Simulation summary

[HSE06+D3] monoclinic chromium fluoride (CrF2) in P21/c: magnetic moment = 0.00 μ_B/atom
[r²SCAN] monoclinic Li3Tl2CuFe2Se6 in P2: magnetic moment = 0.00 μ_B/atom
[PBE] CePtSi2 in Cmcm: magnetic moment = 0.00 μ_B/atom
[r2SCAN+rVV10] ZrMn5Zn3Sn in Cm: magnetic moment = 0.00 μ_B/atom
[PBE] LuAl2B6 in Pmma: magnetic moment = 0.00 μ_B/atom
[r2SCAN+rVV10] hexagonal Sr3CrSbO3 in P63/m: magnetic moment = 0.00 μ_B/atom
[PBE] orthorhombic sodium gadolinium scandium sulfide (NaGd2ScS5) in Cmcm: magnetic moment = 0.00 μ_B/atom
[r2SCAN+rVV10] tetragonal Ag4VO4Cl in I-4: magnetic moment = 0.00 μ_B/atom
[PBE] rhombohedral titanium iron silicide (Ti7Fe9Si2) in R-3m: magnetic moment = 0.55 μ_B/atom
[r²SCAN] Ba3SnO in I4/mcm: magnetic moment = 0.00 μ_B/atom
[HSE06+D3] orthorhombic HfSCl in Pmmn: magnetic moment = 0.00 μ_B/atom
[r2SCAN+U] rhombohedral CrSbO3 in R3m: magnetic moment = 0.00 μ_B/atom
[r2SCAN+U] orthorhombic gallium vanadium oxide (GaVO4) in C2221: magnetic moment = 0.00 μ_B/atom
[r²SCAN] tetragonal Ti3Ag2 intermetallic in I4/mmm: magnetic moment = 0.00 μ_B/atom
[r²SCAN] rhombohedral Ba2MgB6O12 in R-3m: magnetic moment = 0.00 μ_B/atom
[r²SCAN] cubic PmPd6Bi intermetallic in Fm-3m (remark: 4f moments left out): magnetic moment = 0.00 μ_B/atom
[r2SCAN+rVV10] BeSbF5 in P-3m1: magnetic moment = 0.00 μ_B/atom
[PBE] spinel HgIn2S4: magnetic moment = 0.00 μ_B/atom
[r2SCAN+rVV10] Sr3Al2C12 in P-6m2: magnetic moment = 0.00 μ_B/atom
[r²SCAN] trigonal cesium lead oxide (Cs2Pb4O7) in P-3: magnetic moment = 0.00 μ_B/atom
[r²SCAN] tetragonal barium lutetium tantalum nitride (BaLuTa2N5) in P4/mmm: magnetic moment = 0.00 μ_B/atom
[HSE06] monoclinic aluminum tungsten oxide (AlWO4) in C2/m: magnetic moment = 0.00 μ_B/atom
[r²SCAN] cubic radium lutetium bismuth oxide (Ra2LuBiO6) in Fm-3m: magnetic moment = 0.00 μ_B/atom
[r²SCAN] trigonal calcium yttrium arsenide (Ca2YAs2) in P-3m1: magnetic moment = 0.00 μ_B/atom
[r2SCAN+rVV10] 3R-Ta2CS2 in R-3m: magnetic moment = 0.00 μ_B/atom
[HSE06] trigonal Li2IBr in P3m1: magnetic moment = 0.00 μ_B/atom
[r²SCAN] tetragonal sodium manganese arsenide (NaMn4As3) in P4/mmm: magnetic moment = 0.00 μ_B/atom
[r2SCAN+D4] monoclinic C2NCl5 in P21/m: magnetic moment = 0.00 μ_B/atom
[r2SCAN+rVV10] Lu3(PO4)F6 in C222: magnetic moment = 0.00 μ_B/atom
[r2SCAN+rVV10] CoAlSb2Se6 in Pmc21: magnetic moment = 0.00 μ_B/atom
[r²SCAN] tetragonal calcium beryllium scandium nitride (Ca2BeSc2N4) in I4/mmm: magnetic moment = 0.00 μ_B/atom
[r2SCAN+rVV10] hexagonal thallium bismuth selenide (TlBiSe2) in P63/mmc: magnetic moment = 0.00 μ_B/atom